Computed values

According to r2SCAN, decohesion at a (111) layer of interstitial helium atoms in cubic Cu [Fm-3m] (4.52 He atoms/nm² (1 per 4 primitive surface cells), charge-neutral supercell, cleaved between atomic layers 2.06 Å apart) (remark: the guests' form in the crystal is probably only metastable) has a rigid-body separation energy E_sep at a crack opening of 2.2 Å of 1.260 J/m2 and a rigid separation energy in the large-separation limit of 1.446 J/m2.
According to r2SCAN+rVV10, KNbO3 (perovskite) (biaxially strained (001) film, ε = -2%, space group P4mm, pseudo-cubic frame with a ≤ b) (remark: this method missed its lab check; the cell is polar, so this may be a frozen ferroelectric's response; r2SCAN+rVV10 missed a lab check of how strain shifts anatase's soft mode) has a soft phonon frequency for polarization along a of 80 cm^-1, a soft-mode frequency along the b axis of 80 cm^-1, a soft-mode wavenumber along c of 192 cm^-1, a fractional soft-mode contribution to ε_ion along a of 0.97, a soft-mode fraction of the ionic dielectric constant along b of 0.98 and a c-axis soft-mode contribution normalized to the c-axis ionic dielectric constant of 0.12.